DFT results

According to LAK on r²SCAN geometries, a Ga atom (with a share of the trapped electrons; neighbours O at 1.88, 1.91 and 1.93 Å; nearest metal In at 2.66 Å; 1.38 Å from the defect) at an O vacancy (charge 0; the missing O was bonded to 1 In and 2 Ga; nearest metals Ga at 1.4 Å, In at 2.0 Å, Ga at 2.7 Å, Ga at 2.9 Å and Ga at 3.3 Å) in amorphous In-Ga mixed oxide with a molar In-to-Ga ratio of 1:5 (remark: such values missed their lab check; a learned potential made the glass) has a ⁷¹Ga quadrupolar coupling constant C_Q of -18.3 MHz and a η_Q of 0.51.
At the DFT-PBEsol level, 6-atom platinum cluster on the (111) surface of rhodium (lowest-energy structure lying parallel to the surface) shows a r_min(Pt-Pt) within the cluster of 2.60 Å, a nearest-neighbor distance to a surface Rh atom of 2.58 Å, a Σq_Bader over the cluster atoms of -0.80 e, a m_s of the cluster (Hirshfeld, net) of 0.0 Bohr magnetons and a cluster/support interaction energy with the isolated cluster kept at its adsorbed geometry (positive for attraction) of 15.01 eV.
According to r²SCAN ΔSCF on r²SCAN+rVV10 geometries, an S atom (in C2H5S; bonded to C, and to 3 Y of the surface) of reacted EtSH (split into C2H5S (on Y) and H (on O)) on Y2O3(111) (bixbyite, fluorinated, bridging F at 3.1 nm⁻²) (adsorbed at an areal density of 0.52/nm²) (remark: not checked against measurements; other products may be lower) has a S 2p3/2 core-level shift relative to S bonded to H and C in gas-phase ethanethiol of -3.06 eV, an initial-state part of the S 2p3/2 shift (relative to S bonded to H and C in gaseous EtSH) of -1.08 eV and a final-state (screening) part of the S 2p3/2 shift (relative to S bonded to H and C in gaseous EtSH) of -1.98 eV.
According to LAK on r²SCAN geometries, an O atom (bonded to 2 In and 2 Ga; 3.95 Å from the defect) at interstitial H (charge +1; as a hydroxyl; nearest metals In at 2.5 Å, In at 2.7 Å, In at 2.7 Å, In at 2.8 Å and In at 2.9 Å) in amorphous In-Ga oxide (In:Ga = 2:1) (remark: such values missed their lab check; a learned potential made the glass) has a C_Q (e²qQ/h) of ¹⁷O of 2.66 MHz.